Calculated properties

| Compound | Case | Functional | Remark | Reaction Gibbs energy at 25 °C and 1 bar partial pressure of each gas [eV] | Reaction Gibbs energy at 400 °C and 1 bar partial pressure of each gas [eV] | Reaction Gibbs energy at 900 °C and 1 bar partial pressure of each gas [eV] |
|---|---|---|---|---|---|---|
| a-SiOC (9 at.% C, H-free, Si42C10O64 supercell) | reaction Si-C + H2S → Si-SH + H-C of one molecule with one Si-C bond, local environment of one typical 1.93 Å bond: 2 O and 2 C around the attacked Si, 4 Si around the leaving C, whose remaining bonds make 108°, 111° and 127° with that bond | r²SCAN+rVV10 | this method missed its lab check on reaction energies; the glass is a bond-switching model | 1.29 | 1.98 | 2.87 |
| Hf2Si2O5N2 glass | reaction Hf-O + HCl → Hf-Cl + H-O of one molecule with one Hf-O bond, one bond selected for low E_product, r = 1.96 Å, θ(Hf–O–Hf) = 147°, nearest neighbors of attacked Hf: 6 O, of leaving O: 2 Hf | r²SCAN+rVV10 | this method missed its lab check on reaction energies; a learned potential made the glass; other bonds change too; the search is unsure in glasses with a metal; the molecule splits at another bond first; the attacked bond doesn't fully break | -1.34 | -0.73 | 0.05 |